Computed values

Within r2SCAN+rVV10, Bi2LuO4Cl (space group #123) is found to have a calculated density of 8.92 g cm⁻³ and a cohesion energy of 5.08 eV atom⁻¹.

Within DFT (r2SCAN), Cs2MgH4 (space group I4/mmm) is found to have a calculated density of 3.57 g cm⁻³, a formation energy ΔEcp relative to the most competing phases of 6 meV per atom and a cohesion energy of 2.10 eV atom⁻¹.

Within DFT (r2SCAN), NbKSe3 (space group #36) is found to have a calculated density of 4.32 g cm⁻³, a formation energy ΔEcp relative to the most competing phases of 21 meV per atom and a cohesion energy of 4.07 eV atom⁻¹.

CrNaPO4 (space group #11) was studied in r2SCAN+U+rVV10, where its calculated density equals 3.56 g cm⁻³ and its formation energy ΔEcp relative to the most competing phases equals 56 meV per atom.